First-principles data

[DFT-HSE06] Ba4Li3AgP4 (barium lithium silver phosphide) (space group Imm2, #44): average bond length from Li to its 3 closest atoms = 2.590 angstrom
[DFT-HSE06] ordered Na1.25Li0.75S (space group Pm, #6): average bond length from Li to its 3 closest atoms = 2.482 angstrom, average bond length from Na to its 3 closest atoms = 2.792 angstrom